Simulation summary

V<sub>6</sub>Ni<sub>3</sub>Pt (space group Amm2); SOGGA (remark: doubtful: the cell and its end members may not have kept one structure); energy of mixing from V3Ni2 and V3Pt2 in the I4/mmm structure: -3.552 meV/atom